DFT results

r²SCAN run on Cl₄Cs₂RbTl (I4/mmm) finished: lowest zone-center optical phonon frequency (negative if imaginary) = -51.02 1/cm
PBEsol+D3 run on Sn7Ge3PbSi (P3m1) finished: atomic volume = 30.3 Å³ per atom
MACE-MPA-0 (machine-learned potential) run on RuIn3 (P42/mnm) finished: atomic volume = 22.8 Å³ per atom
Stillinger-Weber (force field) run on Hg4Te3S (P-43m) finished: B0 = 47 GPa
PET-MAD-S 1.6 (machine-learned potential) run on AlCu₃S₄ (I4̄2m), +1.5% axial strain in the [001] direction (remark: without LO-TO splitting) finished: maximum zone-center phonon frequency (no LO-TO splitting) = 427 1/cm
HSE06+D3 run on S₂Zr (P6₃mc) finished: atomic volume = 23.5 Å³ per atom
MACE-MPA-0 (machine-learned potential) run on BiInO₂ (R3̄m) finished: formation energy per atom = -1.35 eV atom⁻¹
MACE-MPA-0 (machine-learned potential) run on AsPZr₄ (Imma) finished: transverse wave speed cT in a polycrystalline solid = 3.102 km s⁻¹, ΘD (elastic) = 389.9 K
HSE06 run on Mg2Zr2Al (I4/mmm) finished: lowest zone-center optical phonon frequency (negative if imaginary) = 104.6 1/cm
r²SCAN+D3(BJ) run on Au₂K₂S₃Se (Amm2) (remark: doubtful: it includes the strain energy of another functional's geometry) finished: mixing energy relative to KAuSe₂ and KAuS₂ in the P4/mbm structure = 3.875 meV per atom
BEEF-vdW run on LaSc3 (Cmmm) finished: atomic volume = 27.1 Å³ per atom
HSE06+D3(BJ) run on TiSnPtS6 (P3m1) finished: electron effective mass = 0.78 m_0